First-principles data

## TiPt2S2Se4, sheet
revPBE results
remark: doubtful
EA: 4.79 eV

## Ge₆SiC(112̄0) surface in P3m1, No. 156, 9.5 Å film
DFT-LDA results
EA: 4.38 eV

## CsNaF2 in R-3m, (11-20) surface, 5.7 Å film
DFT (PBE) results
EA: 1.06 eV

## wurtzite gallium(III) arsenide(101̄0) surface, 14.0 Å film
DFT (PBE) results
EA: 4.16 eV
measured: GaAs (F-43m): electron affinity 4.07 eV (300 K)